Calculated properties

With r2SCAN+rVV10, we obtain for the v_Ti (q = 0) defect in brookite (TiO2) (Ti-rich chemical potentials) an energy of formation of 13.7 eV.